Simulation summary

When Ni2CoFe6Si3 (#44) is calculated with PBEsol, the E_mix (ref. Fe2CoSi and Fe2NiSi, both F-43m) is -1.447 meV atom⁻¹, the Hill-averaged Poisson ratio is 0.338, the longitudinal wave velocity of the polycrystalline aggregate is 6.571 km/s, the v_t (polycrystal) is 3.250 km/s and the Θ_D (elastic) is 492.5 K.
When Ba2SF2 (#164) is calculated with PBEsol, the E_f is -3.2 eV/atom.